DFT results

At the GGA-PBE level, CsGdS2 [R-3m] shows a density of 4.88 g/cm³, an energy above the convex hull of competing phases of -153 meV atom⁻¹ and a cohesive energy (E_coh) of 4.48 eV per atom.
According to r²SCAN+rVV10, Ca2SBr2 [P-3m1] has a density of 3.22 g/cm³, an energy above the convex hull of competing phases of 10 meV atom⁻¹ and a cohesive energy (E_coh) of 4.45 eV per atom.